Simulation summary

## HfS2Br2 (space group C2/m, no. 12), (001) biaxial strain, ε = +4.5%
rev-vdW-DF2 results
average in-plane stress (tensile positive): 3.469 GPa